DFT results

Task: estimate the rev-vdW-DF2 result for Se on S's site in free-standing monolayer SnS (puckered) (remark: a lower bound, as the guest's own compounds aren't counted; not checked against measurements).
Answer: ΔHf(q = 0), Sn-rich, Se referenced to its elemental solid -0.65 eV and ΔHf(q = 0), S-rich, Se referenced to its elemental solid 0.19 eV

Task: estimate the r2SCAN+rVV10 result for substitutional defect Si_Se in an unsupported 1T-HfSe₂ sheet one monolayer thick (remark: not checked against measurements).
Answer: formation energy when neutral (from diamond-structure Si and solid Se) 4.73 eV

Q: What does r2SCAN+rVV10 give for Nb on W's site beside P on Se's site in free-standing monolayer 2H-WSe2 (remark: depends on the cell's size; a lower bound, as the guest's own compounds aren't counted; not checked against measurements)?
A: The formation energy when neutral (W-rich, with Nb from bcc Nb and P from black P) is -0.22 eV and the formation energy when neutral (Se-rich, with Nb from bcc Nb and P from black P) is -1.03 eV.

Q: What does rev-vdW-DF2 give for Mg_S in free-standing monolayer 2H-MoS₂ (remark: not checked against measurements)?
A: The formation energy for q = 0, from elemental hcp Mg and α-S is 2.78 eV.

Task: estimate the r2SCAN+rVV10 result for an adatom of Ga on free-standing monolayer 2H-WS2 (remark: depends on the cell's size; not checked against measurements).
Answer: energy of formation when neutral, from solid gallium 1.98 eV

Q: What does r2SCAN+rVV10 give for Sb on S's site in free-standing monolayer GaS (remark: a lower bound, as the guest's own compounds aren't counted; not checked against measurements)?
A: The ΔHf(q = 0), Ga-rich, Sb referenced to its elemental solid is 1.42 eV and the ΔHf(q = 0), S-rich, Sb referenced to its elemental solid is 2.89 eV.

Task: estimate the HSE06 result for Ru_Te in free-standing monolayer 2H-MoTe₂ (remark: a hybrid suits the metal reservoir poorly; a lower bound, as the guest's own compounds aren't counted; not checked against measurements).
Answer: formation energy E_f of the neutral defect in the Mo-rich limit, relative to hcp Ru 2.96 eV and formation energy E_f of the neutral defect in the Te-rich limit, relative to hcp Ru 3.46 eV

Q: What does rev-vdW-DF2 give for Pb_Ga defect in a free-standing GaSe monolayer (remark: a lower bound, as the guest's own compounds aren't counted; not checked against measurements)?
A: The energy of formation when neutral, gallium-rich, taking lead from its fcc crystal is 1.71 eV and the energy of formation when neutral, selenium-rich, taking lead from its fcc crystal is 0.65 eV.